First-principles data

At the r²SCAN+D4 level, Tb3NS3 (Pnma) shows a volume of 21.0 Å^3/atom.
At the DFT (PBEsol) level, SnGaTi6 (P-6m2) shows a volume of 16.6 Å^3/atom.
At the HSE06 hybrid DFT level, Hg4MgTe5 (I-4) shows a volume of 35.0 Å^3/atom.
According to r2SCAN meta-GGA, BePd2Ti (P4/mmm) has a volume of 13.2 Å^3/atom.
At the r²SCAN+rVV10 level, Sr2PaO4 (Pbam) shows a volume of 16.4 Å^3/atom.
According to r2SCAN meta-GGA, MnHf48Mg15N16 (Fmm2) has a volume of 17.7 Å^3/atom.
At the r²SCAN+U level, LiMnP3O9 (P-6c2) shows a volume of 12.3 Å^3/atom.
According to r2SCAN meta-GGA, TiPt2 (Immm) has a volume of 15.2 Å^3/atom.